Calculated properties

Calculations on Rb2PdF5 (space group P4/mmm) (under 5 GPa) with r²SCAN yield a lattice parameter along the a axis of 5.632 Å, a unit cell dimension c of 4.157 Å, a density of 4.688 g/cm^3, a mean NN distance of 2.182 Å, a shortest Rb–neighbor distance in the first coordination shell of 2.816 Å and a first-shell Rb bond distance (max.) of 2.879 Å.